{"compound": "amorphous SiO2 with 4.1 OH/nm²", "system": "reaction OH* + Si(nBu)(OH)3 → C4H11O3Si* + H2O (Si(nBu)(OH)3 = butyltrihydroxysilane), 1.45 nm² slab cell, gas phase at 10 Pa", "method": "transition-state theory on optB88-vdW//r2SCAN+rVV10", "remark": "r2SCAN+rVV10 missed its lab check on sticking probabilities; one patch of a glass that a learned potential made; the adsorbed and transition states count from slightly different forms of the surface; the reference surface relaxed to a lower form; the slab has a lower form; with estimated vibrations", "log10(r_net / s⁻¹) per site at 150 °C, competing reactions neglected": -2.9, "log10(r_net / s⁻¹) per site at 250 °C, competing reactions neglected": -1.4, "log10(r_net / s⁻¹) per site at 350 °C, competing reactions neglected": -1.6, "log10(r_net / s⁻¹) per site at 450 °C, competing reactions neglected": -1.7}
{"compound": "clean W(110)", "system": "reaction Hf(MeCp)2Me2 → Hf(MeCp)Me2* + MeCp* (Hf(MeCp)2Me2 = dimethylbis(methylcyclopentadienyl)hafnium), 1.13 nm² slab cell, gas phase at 10 Pa", "method": "transition-state theory on optB88-vdW//r2SCAN+rVV10", "remark": "r2SCAN+rVV10 missed its lab check on sticking probabilities; a higher saddle may lie on the way; crowded by its periodic images; no saddle was found; other bonds change too; the adsorbed molecule has a nearly broken bond; the product can fall back, so it assumes a further step that takes 1 s; with estimated vibrations", "log10(r_net / s⁻¹) per site at 150 °C, competing reactions neglected": -3.4, "log10(r_net / s⁻¹) per site at 250 °C, competing reactions neglected": -2.7, "log10(r_net / s⁻¹) per site at 350 °C, competing reactions neglected": -2.2, "log10(r_net / s⁻¹) per site at 450 °C, competing reactions neglected": -3.4}
{"compound": "a-Si3N4 slab terminated by NH2 (4.3 nm⁻²) and NH (4.3 nm⁻²)", "system": "reaction [C2H2N3]* + MoO2Cl2 → Cl* + [C2H2N3]MoO2Cl at a full inhibitor layer of 1,2,4-triazole (bound by triazole + NH2* → C2H2N3* + NH3; 3.4 per nm²), 1.16 nm² slab cell, gas phase at 10 Pa", "method": "transition-state theory on optB88-vdW//r2SCAN+rVV10", "remark": "not checked against measurements; an unconfirmed saddle; its edge-sharing tetrahedra may be unusually reactive; one patch of a glass that a learned potential made; the slab has a lower form; with estimated vibrations", "log10(r_net / s⁻¹) per site at 250 °C, competing reactions neglected": -5.9, "log10(r_net / s⁻¹) per site at 400 °C, competing reactions neglected": -4.7, "log10(r_net / s⁻¹) per site at 550 °C, competing reactions neglected": -3.9}
{"compound": "amorphous Al2O3 with 7.2 OH per nm²", "system": "reaction O-[C3H9Si]* + MoCp2H2 → O-MoH(C5H5)2* + [C3H9Si]H (MoCp2H2 = bis(cyclopentadienyl)dihydridomolybdenum) at a full inhibitor layer of (dimethylamino)trimethylsilane (bound by SiMe3(NMe2) + H* → SiC3H9* + C2H7N; 2.7 per nm²), less one molecule per cell,, 1.11 nm² cell, gas at 10 Pa", "method": "transition-state theory on r2SCAN+rVV10", "remark": "not checked against measurements; from a constrained structure, not a true saddle; one patch of a glass that a learned potential made; the slab has a lower form; with estimated vibrations", "log10(r_net / s⁻¹) per site at 150 °C, competing reactions neglected": -31.9, "log10(r_net / s⁻¹) per site at 250 °C, competing reactions neglected": -26.0, "log10(r_net / s⁻¹) per site at 350 °C, competing reactions neglected": -21.9}